Simulation summary

Calculations on LiMgBN₂ (I4̄m2) with HSEsol yield a θ_D from the mean sound velocity of 546.9 K.